Computed values

We ran SCAN on tetragonal TaSe4 (tantalum selenide) (space group P4/mcc, tetragonal) and found that its density of states within about 0.2 eV of the Fermi energy is 0.228 states/eV per atom.
When tetragonal intermetallic IrCuAl2 (space group P4/mmm, tetragonal) (under 4 GPa pressure) is calculated with LAK, the density of states within about 0.2 eV of the Fermi energy is 0.248 states/eV per atom and the average band velocity magnitude at EF is 7.033 10⁵ m/s.
When orthorhombic V2NbCN2 (space group Immm, orthorhombic) is calculated with GGA-PBEsol, the density of states within about 0.2 eV of the Fermi energy is 0.649 states/eV per atom.
When tetragonal TiYAl2O6 (titanium yttrium aluminum oxide) (space group P4/mmm, tetragonal) is calculated with revPBE, the density of states within about 0.2 eV of the Fermi energy is 0.251 states/eV per atom, the electron spin polarization in an energy window around EF is 99.98 % and the highest spin moment of any atom is 0.901 μ_B.
We ran GGA-PBE on W2Nb (space group Fmmm) and found that its density of states within about 0.2 eV of the Fermi energy is 0.457 states/eV per atom and its average band velocity magnitude at EF is 7.869 10⁵ m/s.
We ran AM05 on rhombohedral TaNb4P5 (tantalum niobium phosphide) (space group R-3m, rhombohedral) (under 12 GPa pressure) and found that its density of states within about 0.2 eV of the Fermi energy is 0.691 states/eV per atom.
When rhombohedral intermetallic Mg2Cu3Ag (space group R-3m, rhombohedral) is calculated with GGA-PBEsol, the density of states within about 0.2 eV of the Fermi energy is 0.411 states/eV per atom.
We ran LDA on hexagonal intermetallic Pt2Sn3 (space group P63/mmc, hexagonal) and found that its density of states within about 0.2 eV of the Fermi energy is 0.330 states/eV per atom.
When ZrTi3Si3Ge (space group Pm) is calculated with GGA-PBEsol, the density of states within about 0.2 eV of the Fermi energy is 0.294 states/eV per atom.
When tetragonal CaRuO3 (calcium ruthenium oxide) (space group I4/mcm, tetragonal) is calculated with GGA-PBE, the density of states within about 0.2 eV of the Fermi energy is 0.520 states/eV per atom and the electron spin polarization in an energy window around EF is -42.59 %.
When hexagonal SnWTe4 (tin tungsten telluride) (space group P-6m2, hexagonal) (under biaxial strain of -3% in the (0001) plane) is calculated with LDA, the density of states within about 0.2 eV of the Fermi energy is 0.421 states/eV per atom.
We ran RPBE on MnCoPdNi (space group Pmm2) and found that its density of states within about 0.2 eV of the Fermi energy is 0.756 states/eV per atom, its average band velocity magnitude at EF is 2.978 10⁵ m/s, its electron spin polarization in an energy window around EF is -41.81 % and its highest spin moment of any atom is 3.303 μ_B.
We ran r2SCAN+rVV10 on monoclinic W2GeSi3 (space group Cm, monoclinic) (-1% [001] uniaxial strain) (remark: doubtful: the average over energy may be far from the value at the Fermi level itself, and can even change the other way) and found that its density of states within about 0.2 eV of the Fermi energy is 0.081 states/eV per atom.
When cubic intermetallic RuTi (space group Pm-3m, cubic) (cell parameters taken from RuAl) is calculated with LDA, the density of states within about 0.2 eV of the Fermi energy is 0.260 states/eV per atom and the average band velocity magnitude at EF is 7.663 10⁵ m/s.
When NiSi (space group P63/mmc) is calculated with r²SCAN, the density of states within about 0.2 eV of the Fermi energy is 0.424 states/eV per atom and the average band velocity magnitude at EF is 7.291 10⁵ m/s.
When Zr2AlC MAX phase (-3% biaxial strain in (0001), no Poisson relaxation) is calculated with r²SCAN, the density of states within about 0.2 eV of the Fermi energy is 0.338 states/eV per atom, the strain-induced change in total energy is 35.33 meV/atom and the average of the two in-plane principal stresses (tension taken as positive) is -11.47 GPa.
When orthorhombic CuGe3Te4 (space group Cmmm, orthorhombic) is calculated with LDA, the density of states within about 0.2 eV of the Fermi energy is 0.432 states/eV per atom.
When 2H-VSe2 is calculated with LDA, the density of states within about 0.2 eV of the Fermi energy is 0.732 states/eV per atom, the electron spin polarization in an energy window around EF is -19.10 % and the highest spin moment of any atom is 0.556 μ_B.
We ran LDA on orthorhombic ZrPtSi2 (zirconium platinum silicide) (space group Pmn21, orthorhombic) (under biaxial strain of -3% in the (001) plane) and found that its density of states within about 0.2 eV of the Fermi energy is 0.309 states/eV per atom, its strain-induced change in total energy is 27.50 meV/atom and its average of the two in-plane principal stresses (tension taken as positive) is -9.435 GPa.
When monoclinic intermetallic W3MoIr2Cu2 (space group Pm, monoclinic) (under biaxial strain of -1.5% in the (010) plane) is calculated with r²SCAN, the density of states within about 0.2 eV of the Fermi energy is 0.648 states/eV per atom, the strain-induced change in total energy is 12.37 meV/atom and the average of the two in-plane principal stresses (tension taken as positive) is -9.302 GPa.
When rhombohedral Pt4GeSi3 (space group R3m, rhombohedral) is calculated with revPBE, the density of states within about 0.2 eV of the Fermi energy is 0.222 states/eV per atom.
When hexagonal intermetallic NiFe (space group P-6m2, hexagonal) is calculated with GGA-PBEsol (remark: doubtful), the density of states within about 0.2 eV of the Fermi energy is 0.865 states/eV per atom.
We ran RPBE on tetragonal MgO2 (magnesium oxide) (space group P42/mnm, tetragonal) and found that its density of states within about 0.2 eV of the Fermi energy is 1.742 states/eV per atom and its E − E(Pa-3) is 800.6 meV/atom.
When trigonal Ge2SbGaTe5 (space group P3m1, trigonal) (under 4 GPa pressure) is calculated with LDA, the density of states within about 0.2 eV of the Fermi energy is 0.288 states/eV per atom.
When orthorhombic HfTiSi2 (hafnium titanium silicide) (space group Pmmm, orthorhombic) is calculated with LAK, the density of states within about 0.2 eV of the Fermi energy is 0.429 states/eV per atom.
We ran r²SCAN on tetragonal intermetallic MoNi (space group P4/mmm, tetragonal) (under biaxial strain of +0.8% in the (001) plane) and found that its density of states within about 0.2 eV of the Fermi energy is 0.978 states/eV per atom, its average band velocity magnitude at EF is 4.055 10⁵ m/s, its strain-induced change in total energy is 1.328 meV/atom and its average of the two in-plane principal stresses (tension taken as positive) is 2.652 GPa.
We ran GGA-PBEsol on LiRuSc2 (space group Fm-3m) and found that its density of states within about 0.2 eV of the Fermi energy is 0.685 states/eV per atom and its average band velocity magnitude at EF is 4.021 10⁵ m/s.
When monoclinic intermetallic PdAg3Cu2Sn2 (space group Pm, monoclinic) is calculated with GGA-PBEsol, the density of states within about 0.2 eV of the Fermi energy is 0.310 states/eV per atom.
When bcc Sb is calculated with GGA-PBE, the density of states within about 0.2 eV of the Fermi energy is 0.593 states/eV per atom and the average band velocity magnitude at EF is 14.71 10⁵ m/s.
We ran LDA on NbAl2 (space group I4/mmm) and found that its density of states within about 0.2 eV of the Fermi energy is 0.738 states/eV per atom and its average band velocity magnitude at EF is 4.382 10⁵ m/s.
When rhombohedral Li2CdSnSi2 (lithium cadmium tin silicide) (space group R3m, rhombohedral) (cell parameters taken from Li2CdSnGe2) is calculated with LDA, the density of states within about 0.2 eV of the Fermi energy is 0.179 states/eV per atom.
We ran GGA-PBEsol on Li6CS (space group P-6m2) (-1.5% biaxial strain in the (0001) plane) and found that its density of states within about 0.2 eV of the Fermi energy is 0.115 states/eV per atom, its strain-induced change in total energy is 2.391 meV/atom and its average of the two in-plane principal stresses (tension taken as positive) is -1.976 GPa.